DFT results

Compound & Symmetry & System & Functional & Result \\
\hline
TiVTe₄ & No. 10 & - & PBE+D3(BJ) & net magnetic moment 0.21 μB/atom \\
Re2C & P63/mmc & neutral Re vacancy, 24-atom cell, C-rich & GGA-PBE & formation energy 4.38 eV \\